| Crystal | Case | Functional | Remark | O···O separation in the transition state, a bond that is broken [angstrom] | Lower limit of the imaginary vibrational frequency at the transition state [1/cm] |
|---|---|---|---|---|---|
| diamond(100)-(2×1), with one H on each dimer atom | etch step H2O2(g) → H2O (near the surface, with no covalent bond to it) + O (on a further C and a further H), with the surface's C-H parted (the first reaction of H2O2 near the C-C back bond of (*C)2(*CH)CH), 1.01 nm² cell | r2SCAN+rVV10 | its electronic state is in doubt | 2.05 | 602 |